Computed values

At the one-shot HSE06 on r2SCAN+rVV10 orbitals and geometries level, a free-standing (100) film of 6 cation layers cut from body-centred tetragonal (P42/mnm) ZnO (indexed on a 5.5 × 5.5 × 3.3 Å cell, bare) (remark: this method missed its lab check; the k-mesh can miss a band edge) shows a depth of the bulk valence band maximum below the average of the two surface vacuum levels of 7.17 eV.

According to r2SCAN on HSE06 geometries, a vacancy of Si in ZrSiO4 (I41/amd) (charge -1, spin 1/2, about C1 symmetry, nucleus: O with 2 Zr at 1.95 to 1.96 Å, 2.52 Å from the atom with the most spin) (remark: the state is in doubt; in a test radical the isotropic part was over 25% off the all-electron value) has an isotropic ¹⁷O hyperfine constant A_iso of -18.7 MHz and an anisotropic ¹⁷O hyperfine coupling constant b (A∥ = a + 2b) of -5.89 MHz.

According to r2SCAN+rVV10//rev-vdW-DF2, the elementary step MoO(CH2CHCH2)* + * → MoO* + CH2CHCH2* on Mo(110) (remark: this method puts whole depositions too far uphill) has a ΔE of reaction with adsorbates at infinite separation of 0.42 eV.

At the PBEsol (partly with r2SCAN force constants) + T-matrix and Boltzmann transport level, interstitial Fe in C (Fd-3m) (charge +1, 1 unpaired electron, no free-carrier scattering, 1e20 defects/cm³) (remark: the same calculation in r2SCAN missed its lab check on dopants that give free carriers; leaves out scattering by the defect's spin or reorientation; from a small supercell, whose images affect the defect strongly) shows an average inverse relaxation time for phonon-defect scattering at 4 THz of 3.3 ns⁻¹, an average inverse relaxation time for phonon-defect scattering at 6 THz of 38 ns⁻¹, an average inverse relaxation time for phonon-defect scattering at 8 THz of 480 ns⁻¹, an average inverse relaxation time for phonon-defect scattering at 12 THz of 180 ns⁻¹, an average inverse relaxation time for phonon-defect scattering at 16 THz of 220 ns⁻¹ and an average inverse relaxation time for phonon-defect scattering at 24 THz of 200 ns⁻¹.

At the ωB97M-V//ωB97X-D3(BJ) level, gaseous InCl3(PH3) (name: trichloro(phosphine)indium) shows a contribution of chlorine 3p atomic orbitals to the molecular orbital that loses an electron on vertical ionization of 68 %, a contribution of phosphorus 3p atomic orbitals to the molecular orbital that loses an electron on vertical ionization of 23 %, a contribution of phosphorus 3s atomic orbitals to the molecular orbital that loses an electron on vertical ionization of 5 % and a √⟨r²⟩ of the orbital emptied upon vertical ionization of 2.6 Å.

At the r2SCAN with semicore states level, an O atom (bonded to 1 In and 2 Ga at 1.85 to 2.08 Å) (the lower in coupling of 2 such) in amorphous multicomponent oxide with In, Ga and Zn cations in a mole ratio of 1:4:1 (defect-free, quenched sample 2) (remark: such values missed their lab check; a learned potential made the glass) shows a C_Q(¹⁷O) of 5.87 MHz.

At the PBE0-D3(BJ) level, the gas-phase reaction ZnH(NEtMe) → ZnH2 + MeN=CHMe shows a magnitude of the imaginary frequency at the transition state of 719 cm-1, a transition-state C-H bond length (bond being broken) of 1.637 Å, a transition-state Zn-N bond length (bond being broken) of 2.048 Å and a TS Zn-H bond distance (bond being made) of 1.682 Å.

According to r²SCAN, interstitial Ta in HfO2 (Pca21) (in the lowest form on its migration path) (remark: depends on the cell's size; a rival form or path lies close; the supercell may bias an open shell's anisotropy; not checked against measurements) has a lowest principal elastic dipole moment at charge +2 and EF = Ev (positive sign: defect expands the lattice) of 19.9 eV, a median eigenvalue of Pij for q = +2 and EF = Ev (positive = lattice expansion) of 26.8 eV and a maximum eigenvalue of the elastic dipole tensor Pij for q = +2 and EF = E_VBM (positive = expansive) of 30.0 eV.

At the r2SCAN+rVV10 level, a freestanding (111)-oriented Hf0.5Zr0.5O2 thin film 8 cation layers thick, cut from the ferroelectric orthorhombic Pca2_1 phase (polar axis c, Hf and Zr in alternate planes, with 1 × (F⁻ added on the positive face and O replaced by F on the negative face) per 45 Å² cell) (remark: not checked against measurements; the k-mesh can miss a band edge) shows a χ (bulk CBM, P⁺ surface) of 3.22 eV and a bulk-based EA of the negatively polarized surface of 2.51 eV.

According to optB88-vdW//r2SCAN+rVV10, the reaction Si-H* + SiMe3(NMe2) → Si-NMe2* + SiHMe3 (SiMe3(NMe2) = (dimethylamino)trimethylsilane) on 2×1 reconstruction of the Si0.5Ge0.5 (100) surface terminated with one hydrogen per dimerized atom (1.22 nm² cell) (remark: not checked against measurements; one random arrangement of the alloy) has a reaction energy with the products still adsorbed, referenced to the separated reactants of -0.55 eV, a reaction energy from the separated reactants to the separated products of -0.17 eV and a product desorption energy of 0.38 eV.

According to PBEsol ΔSCF on r2SCAN+rVV10 geometries, a surface O atom (bonded to H and 2 Al, and to Ru of the adsorbate; donating 2 H bonds to O; level with the adsorbate-free surface's top heavy atom; one of 2 alike) beside the adsorbed product of the step O-H* + Ru(EtCp)2 → O-Ru(EtCp)* + EtCpH on hydroxylated α-Al2O3(0001), with 15.3 bridging OH per nm² (coverage 0.73 per nm²) (remark: its lab check passed, but had no case like this; the product may have lower forms) has an O 1s core ionization energy (relative to the vacuum level of the surface with no adsorbate, calibrated using one experimental peak) of 535.62 eV and an O 1s BE shift from the substrate signal of 1.28 eV.

According to r2SCAN on r2SCAN+rVV10 geometries, a C atom (bonded to H and 2 O, and to Si of the surface) of intact adsorbed HCOOH on clean (100) surface of silicon with p(2×2) ordering of buckled dimers (coverage 0.85 per nm²) (remark: at best metastable, as a reacted form is lower) has a Bader charge on C in the ground state of 0.46 e, a final-state Bader charge of C, including the core-hole charge of -0.24 e and a number of electrons gained by the adsorbate on core-hole formation from Bader analysis, which overestimates the charge transfer of 0.42.

At the ωB97M(2)//PBE0-D3(BJ) level, the gas-phase reaction La(NHMe)3 → LaH(NHMe)2 + HN=CH2 (remark: not checked against measurements) shows a reaction enthalpy at 298 K of 203.2 kJ mol⁻¹.

At the PW6B95-D3(BJ)//ωB97X-D3(BJ) level, the gas-phase protolysis NbCl5 + (CH3)2NNH2 → Nb(CH3N(CH3)NH)Cl4 + HCl (remark: the same calculation in ωB97M-V missed its lab check on activation energies) shows an activation enthalpy at 298 K relative to the separated reactants on the singlet surface of -18.1 kJ mol⁻¹.

At the RPBE ΔSCF on r2SCAN+rVV10 geometries level, an F atom (bonded to Mo, and to Rh of the surface; one of 4 alike) of intact adsorbed MoF6 on bare Rh(111) surface (coverage 1.01 per nm²) (remark: its lab check passed, but had no case like this) shows a BE(F 1s) relative to the Fermi edge with single-line experimental calibration of 683.08 eV.

At the HSE06 level, three-coordinated Ge defect (2 × Ge, 1 × O neighbors) near the interface of Ge(001) with SiO2 (0.6 Å into the Ge from interface 1, total charge 0, reaction: Ge• + H2O → Ge-OH + H) (remark: one path at one site in one model; the bonds that change differ from those named; the released atom ends up bonded, not free; an end point may not be fully relaxed; not checked against measurements) shows a relative energy of the transition state (zero: separated neutral dangling bond and H2O gas molecule) of 1.11 eV and a relative energy of the final state (zero: separated neutral dangling bond and H2O gas molecule) of 0.83 eV.